Formula; System; Functional; Remark; ΔE with respect to the energetically preferred structure of site symmetry mm2 [eV]; Average bond length around Sb [angstrom]; Displacement of the Sb atom from its ideal lattice site [angstrom]
Sb-substituted Si3Ge (P-4m2, 0.521% of Si atoms replaced, dopant density 1.9×10²⁰ cm⁻³); ordered alloy, periodic array of neutral dopants, site beside 2 Si and 2 Ge, at the undoped r2SCAN lattice, a competing form, moved to the site beside 4 Si, site symmetry -42m; r2SCAN meta-GGA; not checked against measurements; 0.08; 2.570; 0.00